Calculated properties

We ran r²SCAN on Cu1 P1 Se1 (#62) and found that its resistivity times mean free path along worst axis is 108 ×10⁻¹⁶ Ω m².

When Al1 Pd1 Pt2 Zn2 Zr3 (#38) is calculated with r²SCAN, the resistivity times mean free path along worst axis is 45.2 ×10⁻¹⁶ Ω m².